First-principles data

triclinic B2 Ga4 P3 Sb3 (P1) by PET-MAD-S 1.6 (machine-learned potential) -> bulk modulus 78 GPa